[scalar-relativistic LDA] isolated neutral Na–Xe atom pair, lowest electronic state found, relative to the separate atoms (remark: not checked against measurements): interaction energy at a separation of 3.25 Å = 0.005 eV, interaction energy at a separation of 3.5 Å = -0.028 eV, interaction energy at a separation of 3.75 Å = -0.042 eV